Calculated properties

| compound | symmetry | theory | remark | ΔE_f [eV per atom] | expt. |
|---|---|---|---|---|---|
| NaCuClI | P4/mmm | PET-MAD-S 1.6 (machine-learned potential) | - | -1.0 | - |
| B1 K1 Li2 N2 | No. 139 | r²SCAN | - | -0.9 | - |
| Ta3Ge2Si4 | Fmm2 | r²SCAN | - | -0.3 | - |
| ordered Mg0.2Zn0.8O | No. 12 | MACE-MPA-0+D3(BJ) (machine-learned potential) | - | -1.8 | - |
| Al1 La2 O6 Ru1 | No. 123 | GGA-PBEsol | - | -2.8 | - |
| C2 Cu1 Fe7 | No. 123 | PET-OMat-S (machine-learned potential) | - | 0.2 | - |
| LiNiHf2F11 | C2/m | PBE+U | - | -3.7 | - |
| MgTiS3 | P1 | MACE-MPA-0 (machine-learned potential) | - | -1.2 | - |
| Fe2 Ni1 Pt1 | No. 47 | GGA-PBEsol | - | -0.1 | - |
| Ga10 Mo1 Nb1 | No. 148 | GGA-PBEsol | - | -0.2 | - |
| ordered Sr0.5Ba0.5HfO3 | No. 123 | GGA-PBE | doubtful | -3.4 | - |
| Cs2 Cu1 F6 Pd1 | No. 225 | PET-MAD-S 1.6 (machine-learned potential) | - | -2.2 | - |
| Cr3 Pt1 | No. 194 | r²SCAN | - | 0.2 | - |
| Ga6PAs3Sb2 | Pmm2 | PBEsol+D3 | - | -0.2 | - |
| Ba1 Pb1 | No. 63 | GGA-PBE | doubtful: it includes the strain energy of another functional's geometry | -0.6 | formation enthalpy = -36 kcal/mol, or -0.781 eV/atom (298 K) |
| SiC | P3m1 | r²SCAN+rVV10 | doubtful: it includes the strain energy of another functional's geometry | 0.5 | SiC (phase not stated): formation enthalpy = -0.338 eV/atom (298 K, marked uncertain) |
| In2 Mg1 O4 | No. 139 | GGA-PBE | - | -1.5 | - |
| Co6 Ho2 Mn5 Rh6 | No. 160 | GGA-PBE | - | -0.2 | - |
| Bi2 Ca2 Se5 | No. 164 | PET-OMat-S (machine-learned potential) | doubtful: it includes the strain energy of another functional's geometry | -1.1 | - |
| ordered Ta0.25Nb0.75N | No. 25 | GGA-PBE | - | -1.1 | - |
| Li1 Pd7 | No. 225 | PET-OMAD-S (machine-learned potential) | - | -0.2 | - |
| Cd4Te3Se | Pm-3m | SevenNet-0 (machine-learned potential) | - | -0.3 | - |
| CoAg2Cu | P-6m2 | GGA-PBE | - | 0.3 | - |
| Sn2C | P3m1 | GGA-PBEsol | - | 0.6 | - |
| B2 Cr1 Ta2 | No. 127 | r²SCAN | - | -0.7 | - |
| Ge3 Sb4 | No. 220 | GGA-PBEsol | doubtful | 0.2 | - |
| Au3 Cu3 Sn2 | No. 25 | PBE+D3 | doubtful: it includes the strain energy of another functional's geometry | -0.1 | - |
| F1 Sb1 W1 | No. 187 | LAK | doubtful: it includes the strain energy of another functional's geometry | -0.2 | - |
| Mg3 O4 Sn1 | No. 8 | MACE-MPA-0 (machine-learned potential) | - | -2.3 | - |
| N2 Pb1 Ti1 | No. 129 | PET-OMAD-S (machine-learned potential) | - | -0.7 | - |
| Co1 Cu2 O4 Si1 | No. 121 | GGA-PBE | - | -1.2 | - |
| C3 Ge1 Si4 | No. 156 | optB88-vdW | - | 0.0 | - |